Simulation summary

Calculations on Co at the [-111] Σ13 (431) symmetric tilt grain boundary in fcc Cu (solute on the most highly compressed Cu site, 0.98 nm² of boundary per solute atom) with r2SCAN meta-GGA (remark: this method missed its lab check) yield a segregation energy from a substitutional site in bulk Cu (negative if bound) of 0.03 eV.